Simulation summary

am-InGaZnO4, Zn atom (bonded to 4 O; 2.82 Å from the defect) at interstitial H (charge +1; as a hydroxyl; nearest metals Ga at 2.4 Å, Zn at 2.4 Å, Zn at 2.5 Å, Zn at 2.8 Å and Ga at 2.9 Å) by r2SCAN (remark: not checked against measurements; a learned potential made the glass; without the cell's charged background, about 0.2 eV higher per unit of positive charge; with the core hole its sign may differ) -> initial-state Zn 1s binding energy relative to the average for zinc in the defect-free film -0.43 eV, initial-state ΔBE(Zn 1s) vs. the same atom without the defect 0.07 eV